Calculated properties

AsB2Sb in R3m, rhombohedral, +0.75% uniaxial strain along [0001]; mBJ; me*: 0.32 mₑ
ordered Li2Se0.25S0.75 in Pm-3m, cubic; DFT-PBEsol; average volume per atom: 15.7 Å3/atom